Simulation summary

Formula; Symmetry; Method; Result
GdSbS; P4/nmm; HSE06 hybrid DFT; theoretical VBM–CBM gap 0.00 eV
VPt5; Cmmm; r2SCAN meta-GGA; net magnetization 0.21 Bohr magnetons per atom
Ag₄AuBr₅; R3m; HSE06 hybrid DFT; "theoretical direct gap E_g^dir 1.17 eV; bandgap calculated with spin–orbit coupling (SOC) 0.93 eV; theoretical direct band gap with SOC 0.93 eV"
CsKAl₂Cl₈; R-3; r²SCAN+rVV10; "effective mass of conduction electrons within the a–b plane 0.44 mₑ; m_e* along c 0.46 mₑ"
Zr5Co2; C2/c; r2SCAN meta-GGA; heat of formation -0.13 eV atom⁻¹
NiAlON; P4/nmm; r2SCAN meta-GGA; DOS(E_F) 0.15 per eV per atom
Na₂Hg₃S₄; Pbca; r2SCAN meta-GGA; "hole effective mass along b 0.74 mₑ; effective mass of holes in the a direction 1.3 mₑ; hole effective mass along the c axis 30 mₑ"
Nb5MoMn4; P4/mmm; r2SCAN meta-GGA; cell volume per atom 14.7 Å^3/atom
Ho3ReB7; Cmcm; r2SCAN meta-GGA; "average Ho Bader charge 1.57 e; average Re Bader charge 0.31 e; average B Bader charge -0.72 e"
YbCu₃Fe₄O₁₂; Im-3; r²SCAN+U; heat of formation -1.49 eV atom⁻¹
Ca₆Al₇O₁₆F; I-42d; r2SCAN meta-GGA; "DOS effective mass m_d* of the conduction band 0.56 mₑ; N_c at 300 K 1e+19 per cm³; energy of the next conduction band above the lowest one 1.15 eV; effective mass of holes 8.6 mₑ; effective hole mass for density of states calculations 9.2 mₑ; 300 K effective density of valence-band states N_V 7e+20 per cm³"
Ni2RhCu; P4/mmm; r2SCAN meta-GGA; "d ln μ/d ln V of the magnetic moment μ 1.01; hydrostatic bulk modulus 208 GPa"
K₂CaSnSe₄; I-42m; r²SCAN+rVV10 shifted to the HSE06 gap; "refractive index in the long-wavelength limit 2.28; high-frequency dielectric constant ε_∞ 5.22; refractive index at 589 nm 2.44; double refraction at long wavelengths 0.095; double refraction for 589 nm light 0.112; Abbe number V_d 9.2"
Rb₃CaCe₃Se₈; R-3m; r²SCAN+rVV10; local magnetic moment on Ce 0.42 μ_B
Cs2HBO2; Cmc21; r²SCAN shifted to the HSE06 gap; "refractive index in the long-wavelength limit 1.68; high-frequency dielectric constant ε_∞ 2.82; refractive index at 589 nm 1.70; double refraction at long wavelengths 0.034; double refraction for 589 nm light 0.035; Abbe number V_d 41"
V₂Co₃B₂; Cmmm; r2SCAN meta-GGA; cell volume per atom 9.8 Å^3/atom
CsHgAmSe₃; Cmcm; r²SCAN+rVV10; "J_s 0.37 T; spin polarization of the density of states at the Fermi level 100 %"
SmMnTeO₆; Cc; r²SCAN+U; "300 K effective density of valence-band states N_V 1.4e+20 per cm³; separation of the two highest valence bands in the VBM spin channel 0.00 eV; magnitude of the VBM offset between spin channels 1.68 eV"
Hf₉Re₄Fe; P6₃/mmc; r2SCAN meta-GGA; "per-atom electron population of the occupied Hf(5d) states 3.0; normalized first moment of the occupied Hf 5d projected density of states about E_F -1.85 eV; per-atom electron population of the occupied Re(5d) states 6.0; normalized first moment of the occupied Re 5d projected density of states about E_F -2.61 eV; per-atom electron population of the occupied Fe(3d) states 7.0; normalized first moment of the occupied Fe 3d projected density of states about E_F -1.54 eV"
ScGa(BO₃)₂; R-3; r²SCAN with spin–orbit coupling; band gap E_g including spin-orbit coupling (r2SCAN) 5.04 eV
SrCo₂In₉; P6/mmm; r2SCAN meta-GGA; "ω_p 3.03 eV; root-mean-square Fermi velocity 6.32 ×10⁵ m/s; ρ_0 × λ 36.5 ×10⁻¹⁶ Ω m²; minimum plasma frequency 2.84 eV; ω_p,max 3.38 eV; resistivity × MFP along the best axis 29.4 ×10⁻¹⁶ Ω m²"
RbHg₂InCl₈; P-1; r²SCAN+rVV10; theoretical VBM–CBM gap 2.83 eV
Sr₂Mn₂SnO₈; C2/m; r²SCAN+U; "per-atom electron population of the occupied Mn(3d) states 4.8; mean energy of the filled manganese 3d states measured from the valence band edge -3.74 eV; per-atom electron population of the occupied Sn(5s) states 0.6; mean energy of the filled tin 5s states measured from the valence band edge -6.11 eV; per-atom electron population of the occupied Sn(5p) states 0.8; mean energy of the filled tin 5p states measured from the valence band edge -3.79 eV"
Ru₂SiB₂; I4/mmm; r2SCAN meta-GGA; "interband contribution to ε_2 at 0.5 eV 13; interband contribution to ε_2 at 0.75 eV 15; interband contribution to ε_2 at 1 eV 14; interband contribution to ε_2 at 1.25 eV 11; interband contribution to ε_2 at 1.5 eV 9.5; interband contribution to ε_2 at 2 eV 9.1"